Within GGA-PBEsol, Zn$_2$SnO$_4$ (dizinc stannate) (space group Pbam, no. 55) (remark: doubtful) is found to have a hole mass (harmonic mean over directions) of 4.275 m_e.